First-principles data

r²SCAN with HSE06 band edges predicts that oxygen-site fluorine (F_O) in AlGaO4Zn (Imma, orthorhombic) (site 8h at 0 0.03 0.24, in the growth that favours it most) has a formation energy with Fermi level in mid gap of -0.23 eV.

r²SCAN with HSE06 band edges gives a hydrogen interstitial (H_i) in monoclinic Ba2O4Ti (in the growth that favours it most) a formation energy with Fermi level in mid gap of 0.70 eV.